When K3AuCl6 [No. 14] is calculated with r2SCAN+rVV10, the zz component of the Au electric-field-gradient tensor in its principal axis system is -5.87 ×10²¹ V/m², the (V_xx − V_yy)/V_zz at the Au site is 0.05, the abs(C_Q) for Au is 77.7 MHz and the highest Au NQR frequency is 38.9 MHz. We ran r2SCAN + SOC on Bi4SnTe7 [P-3m1] (remark: The undoped crystal's own electrons and holes change the coefficient by 10 μV/K or more up to 10¹⁹ per cm³ at 300 K, up to 10²⁰ at 600 K and up to 10²⁰ at 900 K, and the second set's often at heavier doping and lower temperature too. Those values, of which some even have their sign reversed, hang on the gap, and on giving electrons and holes the same relaxation time. r2SCAN usually makes a gap too narrow. HSE06 gives these bands a gap of 0.06 eV) and found that its thermoelectric power of the undoped crystal at 600 K is 12 uV/K and its thermoelectric power of the undoped crystal at 900 K is -24 uV/K. When YZnPO [No. 166] is calculated with HSE06 + SOC, the intrinsic carrier density at 900 K is 4.7e+14 cm^-3. When bcc K is calculated with revTPSS, the elastic constant C33 is 3.9 GPa.